tetragonal Ag₂ZnCl₄ (I4̄) | WC | mean electron mass: 0.46 electron masses